Computed values

| compound | space group | functional | result |
|---|---|---|---|
| C8H12CoN2O4S | Pmc21 | r²SCAN+rVV10 | mean Bader charge (N) -1.15 e; mean Bader charge (H) 0.17 e; mean Bader charge (Co) 1.38 e; mean Bader charge (C) 0.05 e; mean Bader charge (O) -1.41 e; mean Bader charge (S) 4.05 e |
| B<sub>2</sub>HfRu<sub>5</sub>Zr<sub>2</sub> | P4/mbm, tetragonal | r2SCAN meta-GGA | interband ε2 (3 eV) 25; interband ε2 (5 eV) 14 |
| SeS | C2 | HSE06 hybrid DFT | calculated least direct gap 2.48 eV; calculated band gap with spin-orbit coupling 2.38 eV |
| GaScSn<sub>2</sub> | P4/mmm, tetragonal | r2SCAN meta-GGA | resistivity times mean free path along worst axis 15.6 ×10⁻¹⁶ Ω m² |
| Li<sub>4</sub>NpSe<sub>8</sub>Y<sub>3</sub> | R-3m, rhombohedral | r2SCAN meta-GGA | formation energy -1.9 eV per atom |
| CoFeLi<sub>4</sub>O<sub>6</sub> | P1, triclinic | HSE06 hybrid DFT | sizes of the largest moments within atomic spheres (Fe) 3.31 μB; sizes of the largest moments within atomic spheres (Co) 0.90 μB; sizes of the largest moments within atomic spheres (O) 0.17 μB |
| RbLiTlF5 | C2/c | r²SCAN shifted to the HSE06 gap | onset of direct absorption at 1 per μm 5.71 eV; calculated onset above band gap 0.50 eV; onset of direct absorption at 10 per μm 6.10 eV; direct absorption at 589 nm 0.00 per μm; efficiency of an ideal solar cell 0.5 μm thick by direct absorption 0.0 % |
| Ni<sub>2</sub>Pd<sub>5</sub> | I4/mmm, tetragonal | r2SCAN meta-GGA | elastic constant (C11) 290 GPa; elastic constant (C12) 111 GPa; elastic constant (C13) 171 GPa; elastic constant (C33) 228 GPa; elastic constant (C44) 90.3 GPa; elastic constant (C66) 52.5 GPa |
| I<sub>4</sub>OTaTl | C2, monoclinic | r²SCAN+rVV10 shifted to the HSE06 gap | refractive index at 589 nm (along b) 2.92; refractive index at 589 nm (perpendicular to the bc plane) 3.61; refractive index at 589 nm (along c) 4.09 |
| CrNa<sub>2</sub>O<sub>4</sub>Rb | I-42m, tetragonal | r²SCAN+U | distance to the next valence band of its spin 2.37 eV |
| C<sub>6</sub>H<sub>8</sub>FeN<sub>8</sub>O<sub>2</sub>S<sub>2</sub> | C2/c, monoclinic | r²SCAN+rVV10 | site moments (Fe) 3.44 μB |
| Ba3Ti4Ta4O21 | C2/c | r2SCAN meta-GGA | electrons per atom (filled shells, O 2p) 5.0; band centre from the valence band top (filled shells, O 2p) -2.26 eV |